DFT results

rev-vdW-DF2 gives the reaction 5 MoCl4(g) + 29/3 SiH3N(CH3)2(g) → Mo5Si3(s) + 20/3 SiHCl3(g) + 29/3 CH3NCH2(g) + 16 H2(g) (remark: this method missed its lab check, putting depositions too far uphill) a reaction energy (electronic) of -3.08 eV, a ΔG_rxn (200 °C, each gas at 1 bar) of -14.70 eV, a ΔG_rxn (300 °C, each gas at 1 bar) of -16.69 eV and a ΔG_rxn (400 °C, each gas at 1 bar) of -18.71 eV. r²SCAN+rVV10//rev-vdW-DF2 predicts that the WCl6/HCOOH process for W, WCl6(g) + 3 HCOOH(g) → W(s) + 3 CO2(g) + 6 HCl(g) (remark: this method missed its lab check, putting depositions too far uphill) has a reaction energy (electronic) of 1.36 eV, a ΔG_rxn (200 °C, each gas at 1 bar) of -2.35 eV, a ΔG_rxn (300 °C, each gas at 1 bar) of -3.01 eV and a ΔG_rxn (400 °C, each gas at 1 bar) of -3.66 eV. RPBE//rev-vdW-DF2 predicts that the reaction 1/2 [NiCl2]2(g) + 5/2 SiH4(g) → NiSi2(s) + 1/2 SiCl4(g) + 5 H2(g) (remark: this method missed its lab check, putting depositions too far uphill) has a reaction energy (electronic) of -2.96 eV, a ΔG_rxn (200 °C, each gas at 1 bar) of -4.04 eV, a ΔG_rxn (300 °C, each gas at 1 bar) of -4.23 eV and a ΔG_rxn (400 °C, each gas at 1 bar) of -4.44 eV. rev-vdW-DF2 predicts that the reaction Mo(C6H6)2(g) + 8/3 SiH3Cl(g) → MoSi2(s) + 2 C6H6(g) + 2/3 SiCl4(g) + 4 H2(g) (remark: this method missed its lab check, putting depositions too far uphill) has a reaction energy (electronic) of -3.37 eV, a ΔG_rxn (200 °C, each gas at 1 bar) of -4.98 eV, a ΔG_rxn (300 °C, each gas at 1 bar) of -5.29 eV and a ΔG_rxn (400 °C, each gas at 1 bar) of -5.60 eV. r²SCAN+rVV10//rev-vdW-DF2 predicts that the reaction Co(CH2CHCH2)(CO)3(g) + 2 SiH3CH3(g) → CoSi2(s) + 5/2 C2H4(g) + 3 CO(g) + 7/2 H2(g) (remark: this method missed its lab check, putting depositions too far uphill) has a reaction energy (electronic) of 3.18 eV, a ΔG_rxn (200 °C, each gas at 1 bar) of -0.85 eV, a ΔG_rxn (300 °C, each gas at 1 bar) of -1.60 eV and a ΔG_rxn (400 °C, each gas at 1 bar) of -2.34 eV. rev-vdW-DF2 predicts that the reaction Ti(CH3)Cl3(g) + 2 SiHCl3(g) + 4 H2(g) → TiSi2(s) + CH4(g) + 9 HCl(g) (remark: this method missed its lab check, putting depositions too far uphill) has a reaction energy (electronic) of 5.69 eV, a ΔG_rxn (200 °C, each gas at 1 bar) of 3.92 eV, a ΔG_rxn (300 °C, each gas at 1 bar) of 3.53 eV and a ΔG_rxn (400 °C, each gas at 1 bar) of 3.15 eV. optB88-vdW//rev-vdW-DF2 gives the reaction Sc(MeCp)3(g) + SiH4(g) → ScSi(s) + 3 cyclo[C(CH2)CHCHCHCH](g) + 7/2 H2(g) (remark: this method missed its lab check, putting depositions too far uphill) a reaction energy (electronic) of 5.49 eV, a ΔG_rxn (200 °C, each gas at 1 bar) of 2.03 eV, a ΔG_rxn (300 °C, each gas at 1 bar) of 1.43 eV and a ΔG_rxn (400 °C, each gas at 1 bar) of 0.82 eV. rev-vdW-DF2 predicts that the reaction MoCp2Cl2(g) + 10/9 O3(g) → Mo(s) + 4/3 CpH(g) + 10/3 CO(g) + 2 HCl(g) (remark: this method missed its lab check, putting depositions too far uphill) has a reaction energy (electronic) of -3.17 eV, a ΔG_rxn (200 °C, each gas at 1 bar) of -7.07 eV, a ΔG_rxn (300 °C, each gas at 1 bar) of -7.79 eV and a ΔG_rxn (400 °C, each gas at 1 bar) of -8.51 eV. optB88-vdW//rev-vdW-DF2 predicts that the reaction Ni(EtCp)2(g) + 37/2 O2(g) → Ni(s) + 14 CO2(g) + 9 H2O(g) (remark: this method missed its lab check, putting depositions too far uphill) has a reaction energy (electronic) of -77.09 eV, a ΔG_rxn (200 °C, each gas at 1 bar) of -78.50 eV, a ΔG_rxn (300 °C, each gas at 1 bar) of -78.89 eV and a ΔG_rxn (400 °C, each gas at 1 bar) of -79.28 eV. r²SCAN+rVV10//rev-vdW-DF2 predicts that the reaction Ru(Me-amd)2(CO)2(g) + 1/2 CH3OH(g) → Ru(s) + 4 HCN(g) + 5/2 CO(g) + 4 CH4(g) (Me-amd: N,N'-dimethylacetamidinate) (remark: this method missed its lab check, putting depositions too far uphill) has a reaction energy (electronic) of 6.46 eV, a ΔG_rxn (200 °C, each gas at 1 bar) of -0.60 eV, a ΔG_rxn (300 °C, each gas at 1 bar) of -1.90 eV and a ΔG_rxn (400 °C, each gas at 1 bar) of -3.18 eV. rev-vdW-DF2 predicts that the reaction Rh(Me-amd)(CO)2(g) + 2 H2O(g) → Rh(s) + CH3NC(CH3)NCH2(g) + 2 CO2(g) + 5/2 H2(g) (Me-amd: N,N'-dimethylacetamidinate) (remark: this method missed its lab check, putting depositions too far uphill) has a reaction energy (electronic) of 0.95 eV, a ΔG_rxn (200 °C, each gas at 1 bar) of -0.82 eV, a ΔG_rxn (300 °C, each gas at 1 bar) of -1.08 eV and a ΔG_rxn (400 °C, each gas at 1 bar) of -1.35 eV. optB88-vdW//rev-vdW-DF2 gives the reaction 1/3 Al(CH3)3(g) + CoCl2(g) → Co(s) + 1/3 AlCl3(g) + CH3Cl(g) (remark: this method missed its lab check, putting depositions too far uphill) a reaction energy (electronic) of -2.16 eV, a ΔG_rxn (200 °C, each gas at 1 bar) of -1.85 eV, a ΔG_rxn (300 °C, each gas at 1 bar) of -1.80 eV and a ΔG_rxn (400 °C, each gas at 1 bar) of -1.74 eV.